DFT results

Al₂CrN₃ (C2/m) / DFT-PBEsol / volume: 8 Å³ per atom